Calculated properties

With RPBE, we obtain for a neutral Sc vacancy in Sc3AlIn2N6 (space group P31m) (36-atom cell, from the pure elements) (remark: doubtful: it includes the strain energy of another functional's geometry) a formation energy of 9.4 eV.
Calculations on a H_i^{×} center in ordered NiGe0.5Si0.5 (space group Pmm2) (32-atom simulation cell, with respect to the elemental phases) with r²SCAN (remark: doubtful: it includes the strain energy of another functional's geometry) yield a formation energy of 0.5 eV.
Calculations on a Te_Hg^{×} center (next to 3 Se and 1 Te) in Cd2Hg2SeTe3 (space group R3m) (32-atom simulation cell, with respect to the elemental phases) with r²SCAN+D3(BJ)-ATM yield a formation energy of 1.7 eV.
Calculations on a V_Y^{×} center (next to 12 Al and 4 Y) in LaY3Al8 (space group P-4m2) (24-atom simulation cell, with respect to the elemental phases) with PBE yield a formation energy of 2.2 eV.
With PBE+D3(BJ), we obtain for a neutral Ge-on-Si antisite in GeSiO4 (space group P21) (24-atom cell, from the pure elements) (remark: doubtful: it includes the strain energy of another functional's geometry) a formation energy of 3.6 eV.
Calculations on a V_C^{×} center in rock-salt TaC (32-site supercell, μ_C at the C-rich limit) with SevenNet-0 (machine-learned potential) yield a formation energy of 0.7 eV.
Calculations on a Se_S^{×} center in ordered MoS0.5Se1.5 (space group P3m1) (24-atom simulation cell, with respect to the elemental phases) with PBE+D3(BJ) yield a formation energy of 0.5 eV.
With optB86b-vdW, we obtain for a V_Ge^{×} center (site 5 of 6) in Ge6Si (space group C2/m) (56-site supercell, μ_Ge at the Ge-rich limit) (remark: doubtful: it includes the strain energy of another functional's geometry) a formation energy of 1.9 eV.